Simulation summary

| Compound | Space group | Case | Method | Distance from the B atom to its nearest neighbour, As (charge +3) [Å] | Distance from the B atom to its nearest neighbour, As (charge +1) [Å] | Distance from the B atom to its nearest neighbour, Al (charge -1) [Å] |
|---|---|---|---|---|---|---|
| InAl3As4 | P-43m | B interstitial (B_i), ordered phase of the alloy | DD-RSH-CAM | 2.20 | 2.00 | 2.01 |